Relaxed structures from a DFT study of interstitial O in In4AsP3 (P-43m)

They can include metastable forms and reference structures, such as a clean host or a free molecule. Learned potentials proposed many of the starting structures, and made any amorphous part.

A periodic cell (As6In24OP18), relaxed in r2SCAN+rVV10 with forces of up to 0.34 eV/Å left:
49
Lattice="-5.9341 -5.9341 5.9341 -5.9341 5.9341 5.9341 -5.9341 0 -11.8683" pbc="T T T"
In -7.493 1.463 -7.46
In -10.377 -1.524 -7.411
P -8.925 2.95 -5.952
P -8.935 -3 -5.92
As -5.986 -0.01 -5.923
In -10.422 -4.632 -4.634
In -7.5 -1.521 -4.395
In -10.391 1.524 -4.418
P -11.988 -3.231 -3.227
P -5.975 -2.963 -2.952
P -3.019 -0.014 -2.986
P -8.825 0.129 -2.963
P -11.896 2.977 -2.97
O -10.669 -2.599 -2.596
In -7.523 -4.4 -1.53
In -4.457 -1.515 -1.506
In -13.414 1.526 -1.541
In -7.391 1.605 -1.494
In -10.401 4.44 -1.501
In -10.048 -1.193 -1.198
As -11.947 0.032 0.026
As -5.973 -0.018 -0.014
P -8.943 2.972 0.001
P -8.836 -2.962 0.125
In -10.409 -4.425 1.504
In -13.424 -1.53 1.517
In -1.56 -1.538 1.503
In -10.403 1.524 1.528
In -4.45 1.468 1.466
In -7.474 4.423 1.503
In -7.39 -1.504 1.605
P -14.893 -0.004 2.942
P -5.958 2.921 2.907
P -5.924 -2.998 3.017
P -11.849 -2.911 2.957
P -8.908 0.026 2.972
P -3.021 -0.037 2.954
In -4.423 4.349 4.334
In -7.497 -4.447 4.402
In -10.372 -1.461 4.43
In -7.447 1.522 4.434
As -6.026 5.772 5.784
P -8.948 -2.979 5.9
As -11.935 0.008 5.913
As -5.948 0.002 5.942
P -8.949 2.944 5.929
In -7.486 -1.526 7.401
In -10.411 1.485 7.428
P -8.922 -0.01 8.872

A periodic cell (As6In24OP18, charge +1, atomic moments summing to 0.5 μB), relaxed in r2SCAN+rVV10 with forces of up to 0.29 eV/Å left:
49
Lattice="-5.9341 -5.9341 5.9341 -5.9341 5.9341 5.9341 -5.9341 0 -11.8683" pbc="T T T"
In -7.619 1.349 -7.3
P -8.828 -2.923 -5.991
As -5.868 0.009 -5.949
P -8.998 2.978 -5.919
As -11.906 -5.826 -5.811
In -10.072 -4.5 -4.488
In -7.369 -1.502 -4.454
In -10.429 1.522 -4.41
P -8.829 0.058 -3.055
P -12.4 -2.974 -2.973
O -10.777 -2.976 -2.969
P -11.895 2.991 -2.961
P -2.974 -0.017 -2.935
In -13.368 1.48 -1.557
In -4.455 -1.526 -1.508
In -10.062 -1.446 -1.467
In -7.42 1.529 -1.508
In -10.343 4.403 -1.524
As -11.865 -0.104 -0.118
P -8.825 -3.013 0.048
As -5.951 -0.002 0
P -8.909 2.951 -0.004
In -13.347 -1.583 1.447
In -10.39 1.449 1.438
In -10.332 -4.435 1.535
In -7.444 -1.469 1.547
In -1.551 -1.484 1.544
In -4.49 1.527 1.532
In -7.47 4.426 1.513
P -11.858 -2.978 2.944
P -11.855 2.932 2.932
P -6.009 -2.982 2.989
P -14.734 -0.078 2.985
P -8.938 0.017 2.967
P -3.082 -0.044 2.982
P -5.972 3.001 3.003
In -4.51 -1.559 4.44
In -10.411 -1.486 4.401
In -13.328 1.492 4.426
In -7.484 1.526 4.427
In -7.495 -4.416 4.467
In -4.519 4.492 4.486
P -9.003 -2.965 5.914
As -5.959 0.018 5.922
P -8.916 2.988 5.95
As -11.878 -0.011 5.955
In -7.647 -1.347 7.319
In -10.424 1.563 7.433
P -9.02 0.057 8.925
